Computed values

According to r2SCAN meta-GGA, Si: the Si(001) surface with 2 Cl and 2 Ge added, structure 27b65d has a relative energy (starting structure = 0) of -0.25 eV.